Computed values

PBEsol gives Ga substituting for B (site 1 of 3) in NbW2MoB4 in Amm2 (1 in 12) (remark: doubtful: two programs disagree under PBEsol) an energy of substitution of 3.1 eV.